First-principles data

Task: estimate the r²SCAN+SOC result for 4Hc-tantalum diselenide in P6_3mc, hexagonal.
Answer: density of states within about 0.4 eV of the Fermi level 0.610 states/eV per atom